Simulation summary

compound	space group	theory	remark	result
Cs2BeMn2Se4	P4_2/nnm, No. 134	r2SCAN+rVV10	-	largest local moment 4.16 μ_B; magnetisation μ0M 0.00 T; energy of the lowest non-ferromagnetic order relative to the ferromagnetic state -111 meV per magnetic atom
Li5TaO5	C2/m, No. 12	r²SCAN	-	bulk elastic modulus 110 GPa
ZrMoI2Br4	C2/m	r2SCAN+U	-	largest local moment 1.68 μ_B; magnetisation μ0M 0.08 T; energy of the lowest non-ferromagnetic order relative to the ferromagnetic state 1 meV per magnetic atom
Fe2CuGe2	Pmma, No. 51	GGA-PBE	-	formation enthalpy -0.10 eV per atom
TiCl2F	P4_2/mmc, No. 131	HSE06+D3	-	magnetic moment 0.00 μ_B/atom
KLiOs2O6	R3	r²SCAN	-	magnetic moment 0.00 μ_B/atom
YGaGe	P3m1, No. 156	r²SCAN	-	formation enthalpy -0.73 eV per atom
Zr5RuSb3	P63/mcm	GGA-PBE	-	crystallographic density Dx 7.94 g/cm^3; decomposition energy (negative if stable) 46 meV atom⁻¹; atomisation energy per atom 5.73 eV per atom; density of states at the Fermi energy 1.04 per eV per atom
HfTa2W2C5	P3m1	r²SCAN	-	formation enthalpy -0.51 eV per atom
CsNaBaBr4	Pnma	HSEsol	-	formation enthalpy -2.01 eV per atom
TaBS	Cmcm, No. 63	r2SCAN+rVV10	-	magnetic moment 0.00 μ_B/atom
Cs3FeF5	C2/c, No. 15	r2SCAN+U	-	volume per atom 23.0 Å³/atom
Ta3W3Ge2	R32, No. 155	r²SCAN	-	magnetic moment 0.00 μ_B/atom
DyCrB4	Pbam, No. 55	r2SCAN+rVV10	4f moments left out	magnetic moment 0.00 μ_B/atom
Mg2PtBe	P63/mmc	r2SCAN+rVV10	-	magnetic moment 0.00 μ_B/atom
Fe7NiN2	C2/m	r²SCAN	-	largest local moment 2.84 μ_B; magnetisation μ0M 2.15 T; magnitude of the spin polarization at the Fermi level 78 %; energy of the lowest non-ferromagnetic order relative to the ferromagnetic state 44 meV per magnetic atom
CsHfO2F	Pmma, No. 51	DD-r2SCANH with spin-orbit coupling	-	difference between the lowest direct and fundamental band gaps (E_dir − Eg) in DD-r2SCANH 0.07 eV
Ni3Os5	P-6m2, No. 187	r²SCAN	-	volume per atom 12.9 Å³/atom
NaScS2	Fd-3m, No. 227	r²SCAN	-	strongest IR peak position 217 cm^-1; IR intensity of the strongest mode 1815 km/mol per formula unit; volume-normalized sum of all IR mode intensities 27.87 km/mol per Å³; maximum zone-center phonon frequency without the nonanalytic correction 330 cm^-1
LiNb2O5(OH)	P1	r2SCAN+rVV10	-	magnetic moment 0.00 μ_B/atom
CaBi2Cl2	P-3m1	r2SCAN+rVV10	-	formation enthalpy -1.63 eV per atom
BaAg2Te2	Pnma	HSE	-	computed electronic band gap 1.48 eV
Sr2ZnP2	Pmmn, No. 59	HSE	-	computed lowest direct bandgap 1.08 eV
(H3O)Ca(HSO4)3	R3c, No. 161	r2SCAN+rVV10	-	formation enthalpy -1.52 eV per atom